With DFT (LDA), we obtain for (Zn, Mo)-codoped w-AlN with Zn on 6.25% and Mo on 2.08% of cation sites (0 GPa, one Al44Zn3MoN48 quasirandom supercell, spatially uniform +P to −P switching through P6_3/mmc) (remark: the same calculation in r2SCAN+rVV10 missed its lab check; real films switch at far lower fields) an Ec,int from the path's maximum slope, forward direction of 24.4 MV/cm and an intrinsic Ec from the steepest slope of the path (backward) of 25.2 MV/cm. With r2SCAN-D4/SMD//B3LYP-D4, we obtain for the aqueous cleavage of the Ga-As bond of Ga(OH)2(H2O)-AsH2 (a cluster model of GaAs) by water (helped by NH3) (3 further explicit waters, etchant at 1 mol/L, hydrolysis) (remark: this method missed its lab check; includes the metal's uptake of water; the metal may hold too few waters) a Gibbs free energy of the reactant complex relative to the separated reactants at 25 °C of -30.9 kJ/mol, a free energy of activation for step 1 (hydrogen transfer) relative to the separate reactants at 25 °C of 50.7 kJ/mol and a ΔGPC relative to isolated reactants (T = 25 °C) of -22.0 kJ/mol. With r2SCAN+rVV10, we obtain for polar orthorhombic Hf0.5Zr0.5O2 (space group 29) with a cation-site Ti fraction of 6.25% (film orientation (001), biaxial strain 0%, one Hf15Zr15Ti2O64 SQS, switching path: uniform, polar ↔ spacer layer swap) a mean displacement of the anion sublattice relative to the cation sublattice of 0.564 angstrom and a mean effective charge of an anion over its switching displacement of -1.96 e. Calculations on an O atom (bonded to 4 Zn; 2.91 Å from the defect) at an O vacancy holding one H (charge -1; as H on metal; the missing O was bonded to 2 In and 2 Zn; nearest metals In at 1.6 Å, In at 1.9 Å, In at 2.5 Å, Zn at 2.5 Å and Zn at 2.8 Å) in amorphous oxide with a metal composition of In:Ga:Zn = 5:1:6 with DFT (r2SCAN) (remark: such values missed their lab check; a learned potential made the glass; it may ionize in a larger cell; metals trap two of the electrons, and in HSE06 such forms are almost never as stable as charge +1; includes a lasting rearrangement of the glass) yield a nuclear quadrupole coupling constant C_Q of ¹⁷O of -1.27 MHz and an asymmetry ηQ of the quadrupole coupling tensor of 0.48.